Relaxed structures from a DFT study of these cases:
- a 2-atom Re cluster on bare monoclinic HfO2(-111)
- a single Re adatom on bare monoclinic HfO2(-111)
- a 3-atom Re cluster on bare monoclinic HfO2(-111)
- a 4-atom Re cluster on bare monoclinic HfO2(-111)
- a 5-atom Re cluster on bare monoclinic HfO2(-111)
- a 6-atom Re cluster on bare monoclinic HfO2(-111)

They can include metastable forms and reference structures, such as a clean host or a free molecule. Learned potentials proposed many of the starting structures, and made any amorphous part.

A slab (Hf36O72Re2, net moment 2 μB), relaxed in rev-vdW-DF2 with the first 36 atoms held:
110
Lattice="11.8704 0 0 -4.9449 11.0328 0 0 0 27.3" pbc="T T F"
O 7.924 3.174 2
O 2.319 6.852 2
O -3.286 10.529 2
O 10.59 0.416 2.448
O 4.985 4.093 2.448
O -0.62 7.771 2.448
O 4.385 0.5 2.553
O -1.22 4.177 2.553
O 5.045 7.855 2.553
O 8.164 0.628 2.949
Hf 9.442 2.306 2.904
O 2.559 4.306 2.949
Hf 3.837 5.984 2.904
O -3.046 7.983 2.949
Hf -1.768 9.662 2.904
O 1.771 1.988 3.136
O 8.036 5.665 3.136
O 2.431 9.343 3.136
Hf 3.79 2.556 3.16
Hf -1.815 6.234 3.16
Hf 4.451 9.911 3.16
Hf 6.25 0.095 3.445
Hf 0.579 0.316 3.425
Hf 0.645 3.772 3.445
Hf 6.844 3.994 3.425
Hf 6.91 7.45 3.445
Hf 1.239 7.671 3.425
O 5.826 2.098 3.943
O 0.221 5.776 3.943
O 6.486 9.454 3.943
O -0.571 2.208 4.154
O 5.695 5.886 4.154
O 0.09 9.564 4.154
O 8.513 3.06 4.492
O 2.908 6.738 4.492
O -2.697 10.416 4.492
O 3.725 2.893 5.147
O -1.871 6.564 5.144
O 4.394 10.247 5.144
O 6.637 0.182 5.511
O 1.04 3.86 5.516
O 7.296 7.536 5.513
O 6.495 3.945 5.75
O 0.224 0.259 5.751
O 0.883 7.608 5.756
Hf -0.119 5.692 6.045
Hf 6.144 9.38 6.047
Hf 5.469 2.037 6.065
O 4.209 0.422 6.222
O -1.394 4.102 6.216
O 4.868 7.786 6.225
Hf -0.277 2.244 6.297
Hf 5.97 5.922 6.319
Hf 0.377 9.599 6.293
Hf 8.533 3.518 6.503
Hf 2.925 7.21 6.515
Hf -2.679 10.885 6.522
O 9.642 1.665 6.59
O 4.025 5.357 6.6
O -1.572 9.018 6.586
Hf 8.366 0.072 6.765
Hf 2.797 3.725 6.808
Hf -2.836 7.432 6.761
O 1.752 1.829 7.081
O 8.034 5.508 7.069
O 2.415 9.194 7.059
O 7.217 1.913 7.31
O 1.608 5.58 7.33
O -4.003 9.261 7.314
O 4.526 2.891 7.681
O -1.09 6.549 7.679
O 5.173 10.229 7.685
O -0.283 2.703 8.328
O 6.002 6.384 8.348
O 0.374 10.034 8.329
O 8.813 3.568 8.647
O -2.392 10.898 8.648
O 3.207 7.273 8.665
O 2.409 3.636 8.926
O -3.184 7.345 8.866
O 3.07 11.03 8.865
Hf 7.706 5.415 9.3
Hf 1.39 1.763 9.411
Hf 7.581 1.997 9.372
Hf 1.966 5.677 9.358
Hf 2.048 9.136 9.386
Hf -3.61 9.348 9.376
O 0.199 0.101 9.673
O 6.473 3.796 9.684
Hf -1.159 6.885 9.663
O 0.86 7.452 9.678
Hf 5.108 10.597 9.662
Hf 4.406 3.113 9.8
O 5.678 1.422 9.864
Hf -1.205 3.451 9.932
O 0.079 5.134 9.888
Hf 5.021 7.248 9.934
O 6.359 8.832 9.938
Hf -0.559 10.775 9.947
O 3.877 5.286 10.174
O 9.447 1.596 10.277
O -1.759 8.932 10.296
O -2.348 5.34 10.367
O 3.913 9.066 10.386
O 3.215 1.565 10.452
O 0.304 2.577 10.847
O 0.981 9.923 10.844
O 6.689 6.252 10.867
Re 5.268 5.045 11.738
Re 4.591 4.715 13.726

A slab (Hf36O72Re3, net moment 1 μB), relaxed in r2SCAN+rVV10 with the first 36 atoms held:
111
Lattice="11.8704 0 0 -4.9449 11.0328 0 0 0 27.3" pbc="T T F"
O 7.924 3.174 2
O 2.319 6.852 2
O -3.286 10.529 2
O 10.59 0.416 2.448
O 4.985 4.093 2.448
O -0.62 7.771 2.448
O 4.385 0.5 2.553
O -1.22 4.177 2.553
O 5.045 7.855 2.553
O 8.164 0.628 2.949
Hf 9.442 2.306 2.904
O 2.559 4.306 2.949
Hf 3.837 5.984 2.904
O -3.046 7.983 2.949
Hf -1.768 9.662 2.904
O 1.771 1.988 3.136
O 8.036 5.665 3.136
O 2.431 9.343 3.136
Hf 3.79 2.556 3.16
Hf -1.815 6.234 3.16
Hf 4.451 9.911 3.16
Hf 6.25 0.095 3.445
Hf 0.579 0.316 3.425
Hf 0.645 3.772 3.445
Hf 6.844 3.994 3.425
Hf 6.91 7.45 3.445
Hf 1.239 7.671 3.425
O 5.826 2.098 3.943
O 0.221 5.776 3.943
O 6.486 9.454 3.943
O -0.571 2.208 4.154
O 5.695 5.886 4.154
O 0.09 9.564 4.154
O 8.513 3.06 4.492
O 2.908 6.738 4.492
O -2.697 10.416 4.492
O 3.723 2.877 5.13
O -1.868 6.568 5.135
O 4.393 10.253 5.127
O 6.637 0.162 5.501
O 1.03 3.853 5.494
O 7.295 7.541 5.502
O 0.239 0.273 5.736
O 6.484 3.947 5.728
O 0.882 7.613 5.726
Hf 5.51 2.02 6.044
Hf -0.127 5.694 6.035
Hf 6.129 9.393 6.042
O 4.235 0.418 6.25
O -1.401 4.116 6.223
O 4.871 7.777 6.191
Hf -0.281 2.254 6.289
Hf 5.976 5.921 6.271
Hf 0.374 9.591 6.274
Hf 8.509 3.524 6.51
Hf 2.934 7.2 6.471
Hf -2.665 10.878 6.487
O 9.668 1.696 6.582
O 4.026 5.348 6.564
O -1.574 9.021 6.557
Hf 2.762 3.751 6.738
Hf -2.845 7.431 6.738
Hf 8.395 0.119 6.762
O 8.014 5.526 7.035
O 2.402 9.174 7.042
O 1.787 1.809 7.076
O 7.24 1.931 7.253
O 1.606 5.591 7.285
O -3.98 9.289 7.285
O 4.492 2.914 7.609
O 5.167 10.221 7.627
O -1.069 6.578 7.661
O -0.104 2.86 8.261
O 5.991 6.378 8.295
O 0.346 9.923 8.352
O 3.197 7.244 8.586
O -2.351 10.931 8.639
O 8.77 3.65 8.652
O -3.173 7.373 8.826
O 3.056 10.961 8.79
O 2.434 3.678 8.863
Hf 2.134 9.063 9.217
Hf 1.414 1.747 9.303
Hf 7.652 5.447 9.333
Hf 1.999 5.687 9.334
Hf -3.603 9.347 9.335
O 9.832 1.572 9.52
Hf 7.597 1.974 9.52
O 0.263 0.08 9.63
O 5.591 1.435 9.59
Hf 4.449 3.211 9.576
O 6.41 3.796 9.604
Hf -1.129 6.958 9.622
Hf -1.282 3.636 9.735
O 0.901 7.504 9.74
Hf 5.103 10.487 9.679
O 6.364 8.786 9.843
O 0.114 5.178 9.891
Hf 5.071 7.094 9.907
Hf -0.545 10.843 9.865
O 3.846 5.303 10.235
O -2.333 5.454 10.301
O -1.713 8.975 10.267
O 3.227 1.67 10.354
O 3.871 8.899 10.358
O 6.591 6.245 10.804
O 0.163 2.455 10.888
O 1.231 10.174 10.862
Re 10.294 1.622 11.466
Re 7.759 0.196 11.637
Re 8.256 2.254 12.292

A slab (Hf36O72Re3, net moment 1 μB), relaxed in r2SCAN+rVV10 with the first 36 atoms held:
111
Lattice="11.8704 0 0 -4.9449 11.0328 0 0 0 27.3" pbc="T T F"
O 7.924 3.174 2
O 2.319 6.852 2
O -3.286 10.529 2
O 10.59 0.416 2.448
O 4.985 4.093 2.448
O -0.62 7.771 2.448
O 4.385 0.5 2.553
O -1.22 4.177 2.553
O 5.045 7.855 2.553
O 8.164 0.628 2.949
Hf 9.442 2.306 2.904
O 2.559 4.306 2.949
Hf 3.837 5.984 2.904
O -3.046 7.983 2.949
Hf -1.768 9.662 2.904
O 1.771 1.988 3.136
O 8.036 5.665 3.136
O 2.431 9.343 3.136
Hf 3.79 2.556 3.16
Hf -1.815 6.234 3.16
Hf 4.451 9.911 3.16
Hf 6.25 0.095 3.445
Hf 0.579 0.316 3.425
Hf 0.645 3.772 3.445
Hf 6.844 3.994 3.425
Hf 6.91 7.45 3.445
Hf 1.239 7.671 3.425
O 5.826 2.098 3.943
O 0.221 5.776 3.943
O 6.486 9.454 3.943
O -0.571 2.208 4.154
O 5.695 5.886 4.154
O 0.09 9.564 4.154
O 8.513 3.06 4.492
O 2.908 6.738 4.492
O -2.697 10.416 4.492
O 3.731 2.9 5.137
O -1.875 6.579 5.12
O 4.405 10.251 5.131
O 6.638 0.181 5.494
O 1.03 3.83 5.506
O 7.301 7.546 5.497
O 0.243 0.274 5.727
O 6.489 3.94 5.733
O 0.88 7.63 5.729
Hf 5.476 2.028 6.032
Hf 6.152 9.375 6.032
Hf -0.114 5.706 6.053
O 4.211 0.43 6.176
O -1.383 4.093 6.232
O 4.878 7.792 6.185
Hf -0.288 2.235 6.279
Hf 5.985 5.931 6.276
Hf 0.374 9.599 6.281
O 9.625 1.672 6.538
Hf 8.528 3.538 6.483
Hf 2.925 7.198 6.487
Hf -2.666 10.902 6.494
O 4.06 5.35 6.586
O -1.558 9.045 6.617
Hf 8.377 0.088 6.726
Hf -2.828 7.429 6.745
Hf 2.766 3.784 6.761
O 8.018 5.515 7.043
O 2.435 9.193 7.021
O 1.76 1.844 7.104
O 1.64 5.608 7.233
O 7.202 1.902 7.284
O -3.978 9.304 7.289
O -1.163 6.526 7.597
O 5.211 10.275 7.644
O 4.519 2.864 7.663
O -0.328 2.534 8.329
O 6.031 6.455 8.278
O 0.469 10.185 8.291
O 8.792 3.525 8.582
O 3.29 7.311 8.604
O -2.35 10.96 8.637
O 2.435 3.697 8.845
O 3.113 11.028 8.83
O -3.182 7.371 8.86
O 0.749 7.54 9.199
Hf 2.195 9.091 9.242
Hf 1.453 1.821 9.346
Hf 7.572 1.967 9.333
Hf 7.635 5.467 9.337
Hf -3.581 9.387 9.338
Hf 2.068 5.749 9.418
O -0.011 5.061 9.511
Hf 4.467 3.237 9.627
O 6.484 3.764 9.614
Hf -1.193 6.862 9.623
Hf 5.181 10.61 9.611
O 0.283 0.179 9.791
Hf -1.342 3.435 9.787
O 6.396 8.868 9.817
Hf 5.087 7.18 9.884
Hf -0.532 10.787 9.864
O 5.732 1.403 9.976
O 4.051 5.26 10.09
O -1.739 8.997 10.23
O 9.458 1.621 10.252
O 3.274 1.681 10.34
O 9.488 5.274 10.293
O 4.008 9.109 10.312
O 6.617 6.304 10.778
O 0.935 9.631 10.836
O 0.388 2.922 10.858
Re 1.023 7.602 11.392
Re 0.702 4.909 11.532
Re 1.9 6.21 12.952

A slab (Hf36O72Re3, net moment 1 μB), relaxed in r2SCAN+rVV10 with the first 36 atoms held:
111
Lattice="11.8704 0 0 -4.9449 11.0328 0 0 0 27.3" pbc="T T F"
O 7.924 3.174 2
O 2.319 6.852 2
O -3.286 10.529 2
O 10.59 0.416 2.448
O 4.985 4.093 2.448
O -0.62 7.771 2.448
O 4.385 0.5 2.553
O -1.22 4.177 2.553
O 5.045 7.855 2.553
O 8.164 0.628 2.949
Hf 9.442 2.306 2.904
O 2.559 4.306 2.949
Hf 3.837 5.984 2.904
O -3.046 7.983 2.949
Hf -1.768 9.662 2.904
O 1.771 1.988 3.136
O 8.036 5.665 3.136
O 2.431 9.343 3.136
Hf 3.79 2.556 3.16
Hf -1.815 6.234 3.16
Hf 4.451 9.911 3.16
Hf 6.25 0.095 3.445
Hf 0.579 0.316 3.425
Hf 0.645 3.772 3.445
Hf 6.844 3.994 3.425
Hf 6.91 7.45 3.445
Hf 1.239 7.671 3.425
O 5.826 2.098 3.943
O 0.221 5.776 3.943
O 6.486 9.454 3.943
O -0.571 2.208 4.154
O 5.695 5.886 4.154
O 0.09 9.564 4.154
O 8.513 3.06 4.492
O 2.908 6.738 4.492
O -2.697 10.416 4.492
O 3.734 2.9 5.135
O -1.852 6.58 5.128
O 4.379 10.218 5.113
O 6.623 0.172 5.491
O 1.038 3.879 5.511
O 7.296 7.514 5.499
O 0.227 0.268 5.72
O 6.483 3.933 5.744
O 0.892 7.628 5.727
Hf 5.495 2.02 6.039
Hf -0.116 5.709 6.034
Hf 6.132 9.368 6.023
O 4.205 0.426 6.211
O -1.387 4.111 6.207
O 4.883 7.763 6.226
Hf -0.284 2.249 6.262
Hf 5.984 5.905 6.316
Hf 0.369 9.6 6.273
Hf 8.528 3.504 6.511
Hf 2.945 7.238 6.512
Hf -2.687 10.895 6.478
O 9.652 1.676 6.552
O 4.021 5.359 6.608
O -1.568 9.028 6.595
Hf 8.381 0.099 6.718
Hf -2.842 7.424 6.728
Hf 2.768 3.761 6.751
O 1.749 1.84 7.042
O 8.073 5.486 7.019
O 2.389 9.205 7.071
O 7.197 1.914 7.282
O 1.633 5.661 7.309
O -4.001 9.263 7.253
O -1.088 6.566 7.642
O 5.177 10.233 7.57
O 4.488 2.842 7.66
O -0.275 2.728 8.278
O 6.015 6.235 8.318
O 0.392 10.128 8.326
O -2.473 10.893 8.589
O 8.841 3.518 8.671
O 8.136 0.044 8.757
O 2.395 3.704 8.829
O -3.207 7.328 8.805
O 3.248 7.399 8.765
Hf 1.363 1.806 9.337
Hf 7.703 5.371 9.289
Hf 2.032 5.752 9.342
Hf -3.704 9.307 9.299
Hf 2.03 9.204 9.352
Hf 7.595 1.952 9.47
Hf 4.437 3.217 9.614
O 6.444 3.717 9.586
Hf -1.155 6.939 9.598
O 0.849 7.538 9.611
Hf 5.185 10.591 9.586
O 0.24 0.091 9.714
O 6.215 8.765 9.691
O 0.136 5.213 9.831
Hf -0.755 10.821 9.799
Hf -1.146 3.582 9.854
O 5.631 1.376 9.999
Hf 5.139 6.97 10.099
O 3.901 5.184 10.181
O -1.836 8.965 10.187
O 3.208 1.66 10.285
O 9.617 1.678 10.316
O -2.29 5.383 10.295
O 0.337 2.659 10.771
O 6.756 6.176 10.809
O 0.646 9.903 10.932
Re 6.851 0.281 11.591
Re 3.7 9.528 11.625
O 4.204 7.75 11.734
Re 8.961 0.826 12.028

A slab (Hf36O72Re3, net moment 1 μB), relaxed in PBEsol with the first 36 atoms held:
111
Lattice="11.8704 0 0 -4.9449 11.0328 0 0 0 27.3" pbc="T T F"
O 7.924 3.174 2
O 2.319 6.852 2
O -3.286 10.529 2
O 10.59 0.416 2.448
O 4.985 4.093 2.448
O -0.62 7.771 2.448
O 4.385 0.5 2.553
O -1.22 4.177 2.553
O 5.045 7.855 2.553
O 8.164 0.628 2.949
Hf 9.442 2.306 2.904
O 2.559 4.306 2.949
Hf 3.837 5.984 2.904
O -3.046 7.983 2.949
Hf -1.768 9.662 2.904
O 1.771 1.988 3.136
O 8.036 5.665 3.136
O 2.431 9.343 3.136
Hf 3.79 2.556 3.16
Hf -1.815 6.234 3.16
Hf 4.451 9.911 3.16
Hf 6.25 0.095 3.445
Hf 0.579 0.316 3.425
Hf 0.645 3.772 3.445
Hf 6.844 3.994 3.425
Hf 6.91 7.45 3.445
Hf 1.239 7.671 3.425
O 5.826 2.098 3.943
O 0.221 5.776 3.943
O 6.486 9.454 3.943
O -0.571 2.208 4.154
O 5.695 5.886 4.154
O 0.09 9.564 4.154
O 8.513 3.06 4.492
O 2.908 6.738 4.492
O -2.697 10.416 4.492
O 3.723 2.875 5.129
O -1.87 6.564 5.134
O 4.391 10.248 5.125
O 6.634 0.162 5.499
O 1.029 3.854 5.493
O 7.292 7.54 5.501
O 0.242 0.273 5.732
O 6.484 3.945 5.723
O 0.882 7.611 5.721
Hf 5.508 2.014 6.038
Hf -0.131 5.689 6.028
Hf 6.123 9.391 6.038
O 4.231 0.415 6.245
O -1.404 4.114 6.225
O 4.868 7.773 6.191
Hf -0.278 2.256 6.287
Hf 5.979 5.923 6.269
Hf 0.375 9.593 6.271
Hf 8.503 3.52 6.511
Hf 2.928 7.196 6.469
Hf -2.67 10.873 6.485
O 9.668 1.699 6.581
O 4.027 5.347 6.566
O -1.573 9.021 6.558
Hf 2.763 3.753 6.741
Hf -2.845 7.432 6.74
Hf 8.399 0.123 6.762
O 8.01 5.524 7.037
O 2.395 9.171 7.04
O 1.785 1.807 7.077
O 7.238 1.929 7.249
O 1.607 5.59 7.281
O -3.979 9.285 7.282
O 4.491 2.909 7.605
O 5.166 10.226 7.619
O -1.071 6.579 7.653
O -0.104 2.859 8.261
O 5.99 6.377 8.294
O 0.346 9.933 8.349
O 3.194 7.245 8.585
O -2.353 10.931 8.639
O 8.761 3.646 8.654
O -3.175 7.369 8.824
O 3.052 10.958 8.78
O 2.432 3.678 8.859
Hf 2.136 9.058 9.208
Hf 1.413 1.738 9.294
Hf 7.646 5.439 9.33
Hf 1.999 5.688 9.329
Hf -3.603 9.344 9.331
O 9.834 1.578 9.506
Hf 7.591 1.966 9.525
O 0.263 0.074 9.62
O 5.587 1.434 9.601
Hf 4.444 3.208 9.571
O 6.407 3.791 9.614
Hf -1.132 6.954 9.612
Hf -1.288 3.638 9.731
O 0.895 7.505 9.733
Hf 5.098 10.485 9.684
O 0.112 5.18 9.893
Hf 5.072 7.09 9.903
O 6.363 8.784 9.851
Hf -0.548 10.839 9.861
O 3.843 5.302 10.229
O 3.225 1.668 10.343
O -2.335 5.451 10.293
O -1.713 8.972 10.258
O 3.865 8.893 10.359
O 6.585 6.238 10.8
O 0.155 2.441 10.887
O 1.247 10.182 10.856
Re 10.299 1.603 11.436
Re 7.797 0.156 11.595
Re 8.26 2.208 12.284

A slab (Hf36O72Re3, net moment 1 μB), relaxed in rev-vdW-DF2 with the first 36 atoms held:
111
Lattice="11.8704 0 0 -4.9449 11.0328 0 0 0 27.3" pbc="T T F"
O 7.924 3.174 2
O 2.319 6.852 2
O -3.286 10.529 2
O 10.59 0.416 2.448
O 4.985 4.093 2.448
O -0.62 7.771 2.448
O 4.385 0.5 2.553
O -1.22 4.177 2.553
O 5.045 7.855 2.553
O 8.164 0.628 2.949
Hf 9.442 2.306 2.904
O 2.559 4.306 2.949
Hf 3.837 5.984 2.904
O -3.046 7.983 2.949
Hf -1.768 9.662 2.904
O 1.771 1.988 3.136
O 8.036 5.665 3.136
O 2.431 9.343 3.136
Hf 3.79 2.556 3.16
Hf -1.815 6.234 3.16
Hf 4.451 9.911 3.16
Hf 6.25 0.095 3.445
Hf 0.579 0.316 3.425
Hf 0.645 3.772 3.445
Hf 6.844 3.994 3.425
Hf 6.91 7.45 3.445
Hf 1.239 7.671 3.425
O 5.826 2.098 3.943
O 0.221 5.776 3.943
O 6.486 9.454 3.943
O -0.571 2.208 4.154
O 5.695 5.886 4.154
O 0.09 9.564 4.154
O 8.513 3.06 4.492
O 2.908 6.738 4.492
O -2.697 10.416 4.492
O 3.719 2.876 5.144
O -1.873 6.566 5.149
O 4.388 10.253 5.141
O 6.639 0.164 5.513
O 1.033 3.857 5.506
O 7.298 7.542 5.515
O 6.481 3.944 5.744
O 0.879 7.61 5.742
O 0.237 0.27 5.753
Hf 5.507 2.018 6.059
Hf -0.13 5.692 6.05
Hf 6.125 9.393 6.059
O -1.406 4.113 6.241
O 4.866 7.773 6.21
O 4.229 0.415 6.268
Hf -0.278 2.256 6.311
Hf 5.978 5.924 6.294
Hf 0.375 9.593 6.296
Hf 8.502 3.515 6.533
Hf 2.925 7.191 6.49
Hf -2.674 10.869 6.506
O 9.667 1.692 6.61
O 4.025 5.343 6.585
O -1.574 9.015 6.577
Hf 8.394 0.112 6.793
Hf 2.761 3.744 6.769
Hf -2.846 7.423 6.769
O 1.783 1.806 7.103
O 8.011 5.521 7.065
O 2.397 9.171 7.07
O 7.231 1.924 7.291
O 1.599 5.584 7.322
O -3.987 9.279 7.321
O 4.495 2.906 7.646
O -1.066 6.569 7.7
O 5.166 10.209 7.666
O -0.114 2.854 8.3
O 5.982 6.371 8.338
O 0.337 9.916 8.392
O 3.197 7.241 8.62
O 8.767 3.644 8.692
O -2.35 10.929 8.674
O 3.052 10.954 8.83
O 2.43 3.67 8.904
O -3.176 7.363 8.868
Hf 2.132 9.057 9.262
Hf 1.408 1.738 9.35
Hf 7.646 5.439 9.384
Hf 1.997 5.682 9.383
Hf -3.609 9.341 9.383
O 5.585 1.422 9.643
O 9.829 1.572 9.591
Hf 7.592 1.96 9.578
Hf 4.442 3.199 9.627
O 0.253 0.073 9.662
O 6.406 3.787 9.67
Hf -1.136 6.95 9.674
Hf 5.092 10.48 9.74
Hf -1.288 3.629 9.796
O 0.895 7.502 9.8
O 6.361 8.779 9.916
Hf -0.556 10.83 9.923
O 0.113 5.171 9.955
Hf 5.064 7.083 9.967
O 3.836 5.295 10.304
O -1.725 8.968 10.334
O 3.22 1.658 10.422
O -2.342 5.446 10.371
O 3.86 8.882 10.428
O 6.589 6.233 10.869
O 1.232 10.17 10.927
O 0.166 2.439 10.954
Re 10.29 1.61 11.545
Re 7.766 0.17 11.712
Re 8.235 2.245 12.363

A slab (Hf36O72Re3, net moment 1 μB), relaxed in PBEsol with the first 36 atoms held:
111
Lattice="11.8704 0 0 -4.9449 11.0328 0 0 0 27.3" pbc="T T F"
O 7.924 3.174 2
O 2.319 6.852 2
O -3.286 10.529 2
O 10.59 0.416 2.448
O 4.985 4.093 2.448
O -0.62 7.771 2.448
O 4.385 0.5 2.553
O -1.22 4.177 2.553
O 5.045 7.855 2.553
O 8.164 0.628 2.949
Hf 9.442 2.306 2.904
O 2.559 4.306 2.949
Hf 3.837 5.984 2.904
O -3.046 7.983 2.949
Hf -1.768 9.662 2.904
O 1.771 1.988 3.136
O 8.036 5.665 3.136
O 2.431 9.343 3.136
Hf 3.79 2.556 3.16
Hf -1.815 6.234 3.16
Hf 4.451 9.911 3.16
Hf 6.25 0.095 3.445
Hf 0.579 0.316 3.425
Hf 0.645 3.772 3.445
Hf 6.844 3.994 3.425
Hf 6.91 7.45 3.445
Hf 1.239 7.671 3.425
O 5.826 2.098 3.943
O 0.221 5.776 3.943
O 6.486 9.454 3.943
O -0.571 2.208 4.154
O 5.695 5.886 4.154
O 0.09 9.564 4.154
O 8.513 3.06 4.492
O 2.908 6.738 4.492
O -2.697 10.416 4.492
O 3.729 2.892 5.136
O -1.878 6.575 5.119
O 4.403 10.248 5.131
O 6.635 0.181 5.493
O 1.026 3.829 5.505
O 7.298 7.547 5.495
O 0.245 0.273 5.723
O 6.49 3.937 5.73
O 0.881 7.628 5.724
Hf 5.473 2.022 6.026
Hf -0.118 5.701 6.048
Hf 6.147 9.37 6.026
O 4.209 0.426 6.182
O -1.387 4.09 6.234
O 4.875 7.789 6.185
Hf -0.287 2.237 6.279
Hf 5.987 5.932 6.273
Hf 0.377 9.6 6.28
O 9.624 1.672 6.537
Hf 8.523 3.533 6.483
Hf 2.918 7.194 6.487
Hf -2.672 10.897 6.491
O 4.06 5.349 6.579
O -1.561 9.047 6.611
Hf 8.378 0.087 6.731
Hf -2.829 7.432 6.747
Hf 2.768 3.786 6.76
O 8.012 5.513 7.042
O 2.432 9.191 7.02
O 1.755 1.842 7.107
O 1.642 5.603 7.228
O 7.202 1.896 7.283
O -3.98 9.302 7.285
O -1.164 6.534 7.588
O 5.208 10.273 7.639
O 4.519 2.866 7.655
O -0.333 2.526 8.332
O 6.026 6.454 8.275
O 0.465 10.173 8.295
O 8.783 3.526 8.584
O 3.288 7.305 8.602
O -2.359 10.962 8.636
O 2.434 3.691 8.84
O 3.111 11.021 8.833
O -3.189 7.368 8.856
O 0.753 7.523 9.186
Hf 2.192 9.078 9.241
Hf 1.45 1.813 9.332
Hf 7.571 1.963 9.332
Hf 7.627 5.459 9.327
Hf -3.587 9.386 9.333
Hf 2.071 5.736 9.412
O -0.02 5.056 9.472
Hf 4.464 3.227 9.62
O 6.479 3.754 9.616
Hf -1.201 6.854 9.616
Hf 5.176 10.601 9.606
O 0.277 0.177 9.795
Hf -1.35 3.433 9.79
O 6.391 8.865 9.823
Hf 5.082 7.17 9.883
Hf -0.542 10.78 9.86
O 5.73 1.394 9.976
O 4.046 5.25 10.083
O 9.456 1.618 10.248
O -1.752 8.997 10.221
O 3.274 1.673 10.328
O 9.486 5.272 10.281
O 4.005 9.099 10.308
O 6.612 6.292 10.771
O 0.905 9.605 10.849
O 0.409 2.952 10.855
Re 0.995 7.6 11.351
Re 0.634 4.923 11.497
Re 1.771 6.209 12.965

A slab (Hf36O72Re3, net moment 1 μB), relaxed in rev-vdW-DF2 with the first 36 atoms held:
111
Lattice="11.8704 0 0 -4.9449 11.0328 0 0 0 27.3" pbc="T T F"
O 7.924 3.174 2
O 2.319 6.852 2
O -3.286 10.529 2
O 10.59 0.416 2.448
O 4.985 4.093 2.448
O -0.62 7.771 2.448
O 4.385 0.5 2.553
O -1.22 4.177 2.553
O 5.045 7.855 2.553
O 8.164 0.628 2.949
Hf 9.442 2.306 2.904
O 2.559 4.306 2.949
Hf 3.837 5.984 2.904
O -3.046 7.983 2.949
Hf -1.768 9.662 2.904
O 1.771 1.988 3.136
O 8.036 5.665 3.136
O 2.431 9.343 3.136
Hf 3.79 2.556 3.16
Hf -1.815 6.234 3.16
Hf 4.451 9.911 3.16
Hf 6.25 0.095 3.445
Hf 0.579 0.316 3.425
Hf 0.645 3.772 3.445
Hf 6.844 3.994 3.425
Hf 6.91 7.45 3.445
Hf 1.239 7.671 3.425
O 5.826 2.098 3.943
O 0.221 5.776 3.943
O 6.486 9.454 3.943
O -0.571 2.208 4.154
O 5.695 5.886 4.154
O 0.09 9.564 4.154
O 8.513 3.06 4.492
O 2.908 6.738 4.492
O -2.697 10.416 4.492
O -1.881 6.578 5.134
O 4.399 10.249 5.146
O 3.726 2.896 5.151
O 6.641 0.183 5.508
O 1.032 3.83 5.519
O 7.302 7.548 5.509
O 0.24 0.27 5.743
O 0.878 7.627 5.745
O 6.486 3.936 5.751
Hf 5.474 2.026 6.048
Hf 6.148 9.374 6.048
Hf -0.118 5.704 6.069
O 4.207 0.426 6.199
O 4.872 7.788 6.208
Hf -0.287 2.236 6.303
O -1.388 4.089 6.252
Hf 5.987 5.933 6.299
Hf 0.377 9.601 6.304
Hf 8.521 3.528 6.504
Hf 2.916 7.188 6.509
Hf -2.674 10.893 6.512
O 9.623 1.667 6.556
O 4.058 5.343 6.604
O -1.561 9.042 6.635
Hf 8.376 0.08 6.759
Hf 2.764 3.776 6.791
Hf -2.83 7.423 6.776
O 1.756 1.838 7.133
O 8.013 5.511 7.069
O 2.43 9.187 7.054
O 7.196 1.892 7.323
O 1.633 5.598 7.269
O -3.986 9.297 7.324
O -1.163 6.522 7.63
O 4.52 2.854 7.701
O 5.212 10.267 7.683
O 6.018 6.442 8.322
O 0.456 10.171 8.338
O -0.338 2.518 8.372
O 8.794 3.523 8.618
O 3.289 7.301 8.642
O -2.357 10.96 8.674
O 2.43 3.686 8.888
O -3.189 7.362 8.901
O 3.111 11.016 8.877
O 0.747 7.523 9.24
Hf 2.188 9.075 9.292
Hf 1.449 1.806 9.388
Hf 7.57 1.959 9.386
Hf 7.629 5.459 9.384
Hf -3.59 9.381 9.386
O -0.019 5.05 9.541
Hf 2.06 5.733 9.467
Hf 4.462 3.223 9.68
O 6.479 3.753 9.668
Hf -1.201 6.851 9.675
Hf 5.171 10.597 9.666
Hf -1.35 3.428 9.849
O 0.274 0.171 9.862
Hf 5.074 7.163 9.947
O 6.385 8.854 9.87
Hf -0.544 10.776 9.924
O 5.731 1.388 10.042
O 4.041 5.245 10.155
O 9.448 1.615 10.324
O -1.759 8.991 10.294
O 3.266 1.666 10.406
O 9.482 5.266 10.361
O 3.995 9.096 10.386
O 6.618 6.292 10.84
O 0.409 2.93 10.922
O 0.915 9.609 10.915
Re 1.012 7.589 11.446
Re 0.66 4.905 11.599
Re 1.806 6.198 13.068
